Within rev-vdW-DF2, the surface reaction NH3* + F* ⟶ NH2* + HF* on the Ru(0001) slab is found to have a stretched N-H bond length in the TS geometry (bond breaking) of 1.57 angstrom, a length of the forming H-F bond in the transition state of 1.03 angstrom, a modulus of the imaginary harmonic frequency of the transition structure on a rigid slab of 262 cm^-1, a Bader charge on the adsorbate in the transition state (net) of -0.48 e and a ZPE correction to the forward barrier of -0.11 eV.

Within HSE06 hybrid DFT, an added F atom (bonded to 1 C at 1.42 Å; 0.5 Å into the amorphous SiO2 from the interface) at a C dangling bond (backed by three Si) with added F (charge 0; 0.2 Å into the 4H-SiC from the interface) in a stack of SiO2/4H-SiC(11-20) stack (remark: one small model of the interface) is found to have an IAO-derived net atomic charge q(F) in the ground state of -0.31 e.

The ligand transfer F* + Ga(CH3)3 → CH3* + GaF(CH3)2, which hands CH3 to a top Al atom (originally bonded to 3 O and 3 F) on fluorinated (0001)-oriented alpha-phase Al2O3, fluorine areal density 15.3×10¹⁴ cm⁻² (surface unit cell of 1.37 nm²) was studied in ωB97M-V//r2SCAN+rVV10 (remark: r2SCAN+rVV10 missed its lab check on barriers; other bonds change too), where its E_a,rev (from the adsorbed products) equals 0.45 eV and its overall activation barrier including product desorption (maximum energy increase from any state to a subsequent one) equals 2.00 eV.

wurtzite AlN in which Be replaces 6.25% of the cations and 2.08% of the N sites are left vacant for charge compensation (zero stress, one Al45Be3N47 SQS supercell, coherent switching path through the planar layered-hexagonal structure) was studied in r2SCAN+rVV10 (remark: this method missed its lab check; real films switch at far lower fields), where its forward intrinsic coercive field (maximum-slope estimate from the switching path) equals 27.7 MV/cm and its intrinsic switching field from the maximum slope of the energy path, backward equals 27.6 MV/cm.